First-principles data

Calculations on Sc2AgZn2 (space group P4/mbm) with r²SCAN yield a L* value of 76, an a* coordinate in CIELAB color space of 5, a colour coordinate b* of -8 and a C*_ab of 10.

With r²SCAN+U, we obtain for YPu3O8 (space group R-3m) a L* value of 52, an a* coordinate in CIELAB color space of -3, a colour coordinate b* of 3 and a C*_ab of 5.